First-principles data

AlSc2LuO6 (space group R3) by DFT-HSE06 (remark: doubtful: it includes the strain energy of another functional's geometry) → energy of mixing ΔE_mix (reference states: LuSc3O6 and LuAl3O6, both in space group R3) 41.35 meV atom⁻¹